Computed values

Si<sub>2</sub>CGe (P3m1); PBEsol; lattice constant a 3.435 Å; lattice constant c 11.77 Å
MoP (P-6m2), Se substituting for P, under -0.8% of biaxial strain in the (0001) plane, 5.56% Se; PBEsol; density of states within about 0.4 eV of the Fermi level 0.380 states/eV per atom
Li3Ag2 (P4/mmm), (110) surface, 6.7 Å film; PBEsol (remark: doubtful); density of states within about 0.2 eV of the Fermi level 0.366 states/eV per atom
defect chalcopyrite CdGa<sub>2</sub>Se<sub>4</sub>, point defect Bi<sub>Cd</sub>, substituted fraction x = 1/5; MACE-MPA-0+D3(BJ) (machine-learned potential); substitution energy 1.23 eV
Ti4CoAlN2 (P-6m2), (11-20) surface, 5.9 Å film; PBEsol; work function 3.31 eV
wurtzite AlN, point defect Se<sub>N</sub>, +0.75% biaxial strain in the (0001) plane, 1/18 doping; PBE+D3 (remark: doubtful: it includes the strain energy of another functional's geometry); substitution energy 5.60 eV
Ti<sub>2</sub>Cl<sub>3</sub>Br<sub>3</sub> (Cm), 2D form, 2 monolayers; optB88-vdW; density of states within about 0.2 eV of the Fermi level 0.433 states/eV per atom; spin polarisation near the Fermi level 99.88 %; largest spin moment on one atom 0.901 μB
W<sub>3</sub>MoS<sub>4</sub>Te<sub>4</sub> (Pm), point defect Vac<sub>W</sub><sup>0</sup> (next to 2 Mo, 1 S and 5 Te), 24-atom cell, μ<sub>i</sub> = μ<sub>i</sub>(pure element); r2SCAN+D3(BJ); defect formation energy 2.14 eV
Fe<sub>2</sub>Te<sub>3</sub>S (Pm); SevenNet-l3i5 (machine-learned potential); energy of formation -0.23 eV/atom
Al<sub>2</sub>PAs (R3m), (11-20)-oriented surface, 5.9 Å thick film; HSE06@PBE; ionization energy 5.87 eV
vacancy-ordered double perovskite Rb2SnBr6 (Fm-3m), (111) surface, 6.1 Å film; r²SCAN; electron affinity 4.51 eV
Mg<sub>8</sub>ZnCdO<sub>10</sub> (magnesium zinc cadmium oxide) (C2/m); MACE-MPA-0 (machine-learned potential); bulk modulus 147 GPa
BiSb<sub>3</sub>Se<sub>3</sub>Te<sub>3</sub> (Cm), 2D form, 2 monolayers; PBE+D3(BJ) (remark: doubtful); ionization energy 5.27 eV
HgMgS<sub>2</sub> (mercury magnesium sulfide), film, in (110) orientation,, ~11 Å thick ({100} of the parent cubic lattice); PBE (remark: doubtful); density of states within about 0.2 eV of the Fermi level 0.156 states/eV per atom
Ga6N5P (P3m1), Ge substituting for N (site 2 of 5), 1 in 15; vdW-DF-C09 (remark: doubtful: it includes the strain energy of another functional's geometry); substitution energy 3.91 eV
CdSnS<sub>3</sub> (cadmium tin sulfide) (R-3); PBE (remark: without LO-TO splitting); top optical phonon 319 cm-1